First-principles data

When the (001) surface of Ba6LaO7 [I4/mmm] (slab: large) is calculated with DFT (r2SCAN), the adsorption energy of H by r2SCAN is -0.41 eV, the adsorption energy of CH3 by r2SCAN is 0.25 eV and the adsorption energy of H less that of CH3 by r2SCAN is -0.66 eV.
When the (001) face of Bi2CoIrSe2 [P212121, orthorhombic] is calculated with DFT (r2SCAN), the adsorption energy of whole H2 in r2SCAN is -0.49 eV.
We ran hybrid DFT (HSE06) on Cs2PdS [Cmcm, orthorhombic] and found that its net moment is 0.00 μB/atom.
We ran DFT (r2SCAN) on the (102) face of Li5NaNi6Sn6 [P21/m, monoclinic] (non-spin-polarized) and found that its work function is 3.21 eV.